compound & symmetry & system & method & remark & density of states within about 0.2 eV of the Fermi level [states/eV per atom] \\
\hline
(0001) Pt7Pd2 surface & P-31m & 13.5-Å-thick slab & r²SCAN+rVV10 & - & 1.942 \\
(001) Ba2Cu4Zn5 surface & C2/m & 6.2-Å-thick slab & r2SCAN & doubtful & 0.601 \\
Ni3Al & Pmmn & - & HSE12s & - & 0.499 \\
ScHfAg & Pnma & (001) surface, 6.0 Å film & WC & - & 2.139 \\
ScAl2Si2 & P-3m1 & - & r2SCAN & - & 0.345 \\
(10-10) Cu5Al surface & P-62m & 3.8-Å-thick slab & r2SCAN & - & 0.336 \\
Sc2Co2Si & Immm & - & LDA & - & 0.932 \\
V2CSn MAX phase & P63/mmc & - & HSE06 & - & 0.437 \\